At the r²SCAN level, IrSrBN [P4/nmm] shows a volume of 14.3 Å³ per atom.